Calculated properties

When the cell's unreacted Si-H bonds (5, held in place) around the step Si-H* + MoO2Cl2 → Si-MoO2Cl* + HCl on Si(111) slab with a single H atom adsorbed on every top-layer atom (1.2 nm² cell) is calculated with PBEsol Born charges (remark: not checked against measurements; rough, from few k-points), the summed infrared intensity of their stretches (before the step, field normal to the surface) is 57 km/mol.